Computed values

| Formula | Case | Method | Remark | Mean energy of the lowest Sc d level in the conduction band (above the valence band edge) [eV] | Bottom of the lowest Sc d level in the conduction band (above the valence band edge) [eV] | Top of the lowest Sc d level in the conduction band (above the valence band edge) [eV] | Filling of the lowest Sc d level in the conduction band [%] | Share on Sc of the lowest Sc d level in the conduction band [%] |
|---|---|---|---|---|---|---|---|---|
| heavily doped InAs (F-43m) with 1.56% substitution of In by Sc ([Sc] = 2.8×10²⁰ cm⁻³) | periodic array of neutral dopants, at the undoped r2SCAN+rVV10 lattice, no spin-orbit coupling | TASK on r²SCAN geometries | not checked against measurements | 2.24 | 2.17 | 2.33 | 0.0 | 57 |